Q: What does TASK give for a Ga dangling bond (backed by two Sb and one O) near the interface of Al2O3 on Ga-terminated GaSb(001) (0.0 Å into the GaSb from interface 1, the upper cation-terminated (001) face of GaSb against Al2O3) (remark: one site in one model; the same calculation in HSE06 failed its lab check on Si and SiC)?
A: The +1/-1 trap level above the GaSb valence band edge is 0.35 eV.